Simulation summary

| Compound | Space group | Method | Remark | Result |
|---|---|---|---|---|
| orthorhombic CrAg5 | Cmmm | r2SCAN | without LO-TO splitting | top zone-centre optical mode 185 cm^-1 |
| FeNiSi2 | P4/mmm | PBEsol | - | softest optical mode frequency at q = 0 (negative if unstable) 149.5 cm^-1 |
| quaternary Heusler VFeCoSi | - | PBEsol | without LO-TO splitting | top zone-centre optical mode 345 cm^-1 |
| rhombohedral Ta2GaC | R3m | r2SCAN+rVV10 | doubtful: it includes the strain energy of another functional's geometry | formation energy per atom -0.60 eV atom⁻¹ |